Calculated properties

HSE06 run on tetragonal intermetallic Ag₄Zn₃ (I4/mmm) finished: calculated band gap = 0.00 eV
HSE06 run on tetragonal intermetallic CoPt₂Cu (P4/mmm) finished: calculated band gap = 0.00 eV
HISS run on orthorhombic intermetallic Ir₅RhAl₆ (Cmmm), (010)-oriented surface, t_film = 6.3 Å finished: calculated band gap = 0.00 eV
HSE06 run on orthorhombic yttrium scandium indium nitride (Y₃Sc₂InN₆) (Cmmm) finished: calculated band gap = 1.46 eV
HSE06 run on monoclinic intermetallic Fe₄ZnGa (C2/m), (100)-oriented surface, t_film = 7.0 Å finished: calculated band gap = 0.00 eV
HSEsol run on orthorhombic lithium magnesium indium oxide (LiMgInO₃) (Imm2), (010)-oriented surface, t_film = 8.6 Å finished: calculated band gap = 3.70 eV
PBEsol run on beta-SrHN, (010)-oriented surface, t_film = 3.9 Å finished: calculated band gap = 1.43 eV
LDA run on rhombohedral intermetallic Ag₃Cu₂Al₂ (R3m), (112̄0)-oriented surface, t_film = 4.2 Å finished: calculated band gap = 0.00 eV
HSE06 run on intermetallic Rh₄Pt₅, (110)-oriented film, thickness ≈ 12 Å, indexed as {100} in the underlying cubic cell, Pd substituted for the outermost Pt finished: calculated band gap = 0.00 eV
r2SCAN+SOC run on monoclinic intermetallic Au₈Ag₃ (C2/m) finished: calculated band gap = 0.00 eV
HSE06 run on orthorhombic intermetallic Co₄Ni (Immm) finished: calculated band gap = 0.00 eV
HSE12s run on YTiCu3Pd3 (Pm) finished: calculated band gap = 0.00 eV